First-principles data

r²SCAN+rVV10 run on Sn4Ta2O9 in P3m1 finished: V/N = 15.9 Å3/atom
r²SCAN+rVV10 run on double perovskite Cs2BiInBr6 finished: magnetization M = 0.00 μ_B/atom
r²SCAN+U run on monoclinic Mg2Mn5O12 in No. 10 finished: V/N = 11.0 Å3/atom
r2SCAN meta-GGA run on tetragonal Cs3AgNiO3 in No. 107 finished: max. atomic moment = 1.23 Bohr magnetons, magnetization = 0.00 T, E(lowest non-FM order) − E(FM) = -4 meV per magnetic atom
r²SCAN+rVV10 run on rhombohedral NiTiF6 in No. 148 finished: magnetization M = 0.00 μ_B/atom
DFT (PBE) run on tetragonal NdBi2O4Br in No. 123 finished: formation energy from the elements = -1.92 eV/atom
r2SCAN meta-GGA run on trigonal Rb2SiF6 in No. 164, spin-unpolarized finished: incompressibility = 31 GPa
HSEsol run on monoclinic Te2Cl in No. 12 finished: V/N = 31.8 Å3/atom